Calculated properties

Ga4Se3Te3 (Cm) by PET-OMAD-S (machine-learned potential) → average volume per atom 27.6 Å^3/atom
CoNiCu4 (Cm) by HSE06 (remark: doubtful: it includes the strain energy of another functional's geometry) → formation energy 0.06 eV/atom